HfO2(-111) (monoclinic, clean surface), one impact of a neutral 25 eV O atom, θ = 0°, aim point 0.1 Å from the topmost Hf atom, impact parameters 1.69 Å to O at the top and 0.10 Å to Hf at 0.9 Å below the top, T = 0 K, at peak force on the projectile by DFT-r2SCAN (remark: not checked against measurements; one trajectory, not a mean) => potential energy relative to the slab at rest and the projectile at infinity 22.47 eV
an extra Mo atom in amorphous GeO2, charge 0, mean over cells' lowest sites by r²SCAN+rVV10 on r²SCAN geometries (remark: not checked against measurements; a learned potential made the glass) => solution energy with respect to elemental bulk Mo 0.18 eV
V_N carrying 2 extra H atoms near the Al2O3/GaN(0001) heterointerface, d = 0.9 Å into GaN, interface 2: N-polar GaN(000-1)/Al2O3 by DFT-HSE06 (remark: one site in one model; a metastable level; this method missed its lab check) => +3/+2 trap level above the GaN valence band edge 2.54 eV, +2/+1 trap level above the GaN valence band edge 2.11 eV, 0/-1 trap level above the GaN valence band edge 3.06 eV
an extra Ir atom in amorphous SiO2 of low density, mean over cells' lowest sites by DD-PBE0 on r²SCAN geometries (remark: not checked against measurements; the glass is a bond-switching model) => trap level Et − Ev (2+/1+) 4.32 eV, trap level Et − Ev (1+/0) 5.15 eV, trap level Et − Ev (0/1-) 7.97 eV
bixbyite In2O3 [Ia-3], N on O's site next to Zn on In's site, charge -1, spin 1/2, on the In site with 6 O at a mean 2.19 Å, about C1 symmetry, nucleus: Zn with 5 O at 2.01 to 2.22 Å, part of the defect, 2.63 Å from the atom with the most spin by PBEsol on HSE06 geometries (remark: the isotropic part lacks core polarization) => a_iso(⁶⁷Zn) -12.2 MHz, ⁶⁷Zn dipolar hyperfine coupling T (A∥ = a_iso + 2T) 2.60 MHz
isolated Ca atom on substrate-free 1T-SnS2 single layer with a cross-layer S vacancy pair on nearest-neighbour top and bottom sites by RPBE on r²SCAN+rVV10 geometries (remark: the same calculation in r2SCAN+rVV10 missed its lab check) => −ΔE_ads at the most stable site, relative to the free atom 3.97 eV, energy at the most stable site relative to an adatom on the pristine sheet -0.68 eV
a-InGaZnO (In:Ga:Zn = 1:1:2), In atom (bonded to 6 O at 2.07 to 2.28 Å), pristine, quenched model 7 by LAK on r²SCAN geometries (remark: such values missed their lab check, which had only other elements; a learned potential made the glass) => QCC C_Q for In-115 169 MHz
hydroxylated anatase TiO2(001), with 4.7 terminal OH per nm², Mo atom (bonded to O and 4 Cl, and to O of the surface) of intact adsorbed MoOCl4, coverage 0.78 per nm² by PBEsol ΔSCF on r²SCAN+rVV10 geometries (remark: not checked against measurements; the real surface's full reconstruction is left out; less sure, as electrons probably drifted into a level that the hole pulls down; less sure for a transition metal in a compound) => Mo 3d5/2 XPS peak shift on the binding-energy scale (zero at Mo bonded to O and 4 Cl in gas-phase MoOCl4) -1.38 eV
uncovered GaAs (110) crystal face, etch step *GaF + F2(g) → *GaF-F + F (on 1 As), where F is shared with Ga (F2 splitting its F-F bond; once the site has reacted with 1 F2), lateral cell size: 1.35 nm² by RPBE//r²SCAN+rVV10 (remark: not checked against measurements) => energy change on adsorption of the intact reactant (negative if bound) 0.03 eV, product energy relative to the separated reactants -4.70 eV
4H-SiC [#186], point defect Ag_Si, hexagonal Si position in the 4H lattice, charge q = -1, 2 unpaired e⁻ by HSE06 (partly with r²SCAN force constants) + T-matrix (remark: not checked against measurements; the defect's scattering is probably a little low; a charged defect's resonance can depend on the cell's size; leaves out scattering by the defect's spin or reorientation; rough, as its electronic state depends on the k-points; the force constants are rough) => lowest resonance frequency of phonon scattering from scattering phase shifts, sharp and broad resonances alike 3.2 THz
TaN [P-6m2], S trapped at a vacancy of Ta, S next to 2 N by DFT-r2SCAN => closest S-N contact 1.88 Å, distance from S to the nearest ideal Ta lattice site (vacant) 0.54 Å
TiN(001)/monoclinic ZrO2(010)/TiN(001) capacitor, added O atom (bonded to 5 Ti at 2.09 to 2.33 Å; in the electrode's outer plane) at O on N's site (in the electrode's outer plane) in a stack by PBEsol ΔSCF on r²SCAN geometries (remark: atoms' shifts narrowly missed their lab check; one small model of the interface; the stack has a lower, rebuilt form; the stack's own moments are left out; the oxide's binding energies are probably too high) => Fermi-level-referenced O 1s binding energy (calibrated with one measured line) 530.76 eV
an O vacancy near the interface of amorphous HfO2 on amorphous SiO2, 2.0 Å into the amorphous HfO2 from interface 1 by TASK (remark: one site in one model; a metastable level in HSE06; a nearby site is lower; a lower state of another sort isn't counted; the same calculation in HSE06 missed its lab check) => ε(+1/0) − E_VBM, a-HfO2 3.28 eV
clean iridium (111) surface, ordered monolayer of the alcohol C4H10O (R-OH → RO* + ½ H2, R = butyl), coverage 5.24 molecules nm⁻², 1 per surface cell by BEEF-vdW on rev-vdW-DF2 geometries (remark: not checked against measurements) => bare-substrate work function 5.72 eV
β-Si3N4(0001) with 6.0 NH2/nm² and 6.0 NH/nm², band of the N-H stretch of weakly hydrogen-bonded NH bonded to two Si (one mode per cell) at the reacting site before the step N-H* + Ru(EtCp)(dmpd) → N-Ru(EtCp)* + Hdmpd (dmpd = 2,4-dimethylpentadienyl), slab model with a cell area of 1.5 nm² by r²SCAN+rVV10 => bond length averaged over the stretching bonds 1.021 Å, Cartesian spring constant between the bonded atoms along the internuclear axis 38.1 eV/Å², hydrogen-to-nitrogen distance in the hydrogen bond 2.24 Å
bare Al(111) surface, C atom (in C8H13Pt; bonded to 3 H and C) of the adsorbed product of the step Pt(MeCp)Me3 → Pt(MeCp)Me2* + Me*, adsorbate coverage of 0.91 per nm² by PBEsol ΔSCF on r²SCAN+rVV10 geometries (remark: its lab check passed, but had no case like this; the product may have lower forms; the hole is probably overscreened in this small cell; a charge-transfer final state, so the main line may lie higher) => C 1s core-level binding energy relative to EF (calibrated against one experimental peak) 285.60 eV
substitutional germanium on an ruthenium site in a-Ru80P20, averaged over sites by RPBE on r²SCAN geometries (remark: not checked against measurements; a learned potential made the glass; sites were chosen for an easy hop of the host's atom) => impurity–vacancy binding energy with a neighboring V_Ru (positive values mean attraction) 0.30 eV, Em into a neighbouring V_Ru 0.42 eV
gas-phase ligand-exchange reaction SiH3OCH3 + BH3 → SiH4 + BH2OCH3 by r²SCAN-D4//ωB97X-D3(BJ) (remark: not checked against measurements) => enthalpy of the singlet transition state relative to the separated reactants at 298 K -18.6 kJ mol⁻¹
gas-phase protonolysis SiH2(CH3)(N(CH3)2) + H2 → SiH3N(CH3)2 + CH4 by ωB97X-D3(BJ) => ΔS of reaction at 1 bar and 298 K 22.5 J/(mol K), zero-point vibrational energy contribution to the heat of reaction 15.1 kJ mol⁻¹
reaction [Pd(CH3N5)(OH)(H2O)2]⁺ + CH2N5⁻ ⇌ [Pd(CH2N5)(CH3N5)(OH)(H2O)] + H2O in water, ligand, in any protonation state: 5-aminotetrazolate by PBE0-D3(BJ)/SMD//B3LYP-D4 with no outer waters (remark: the same calculation in ωB97M-V/SMD missed its lab check; the method's mean absolute error on like measurements is 10.0 log units) => log10 of the stability constant at 25 °C 13.0
Re cluster (n = 5) deposited on α-cristobalite SiO2(101) with 4.9 Q³ (single) silanols per nm² by r²SCAN+rVV10 (remark: this method missed its lab check; reactions weren't searched for, so a lower one may exist) => energy of the surface-bond-breaking configuration relative to the lowest-energy intact configuration -2.20 eV
θ-Al2O3, point defect V_Al, 4-fold O-coordinated Al site, mean distance 1.77 Å, total magnetic moment 2 μB for q = -1 and 1 μB for q = -2, metastable configuration for q = -2 by HISS (remark: such barriers missed their lab check, and real ones can be far lower) => nonradiative electron capture barrier in the Marcus approximation, charge state -1 before capture 1.53 eV, non-radiative hole-capture barrier by Marcus theory, starting from charge state -2 0.36 eV
hexagonal MoTe2, point defect B_Mo, chemical potentials referenced to the elemental phases by rev-vdW-DF2 with HSE06 band edges (remark: not checked against measurements) => energy of defect formation with the Fermi level at the gap centre 3.91 eV, lowest-formation-energy charge state at midgap -1 e
wurtzite GaN [P63mc], W on Ga's site, charge +1, 2 unpaired electrons by DFT-PBEsol (remark: from a small supercell, whose images affect the defect strongly) => d_W–N (3 nearest N) 1.97 Å, force constant k of the W–N stretch (3 nearest N atoms) 14.2 eV/Å², separation between tungsten and its 4th closest neighboring nitrogen atom 2.03 Å, k_stretch(W–N) for the 4th nearest N 11.8 eV/Å²